| Compound | Space group | System | Method | Average distance between Ti and its 6 nearest neighbours [Å] | Average distance between Sn and its 6 nearest neighbours [Å] |
|---|---|---|---|---|---|
| SnTiHf₂C₂O₂ | #6 | 1/1 SL | r2SCAN | 2.375 | 2.719 |